First-principles data

hybrid DFT (HSE06) run on Ni2CuMo in I-4m2, No. 119 finished: formation energy = 0.29 eV/atom
vdW-DF2 run on HfTaSnSe6 in P3m1 finished: formation energy = -0.74 eV/atom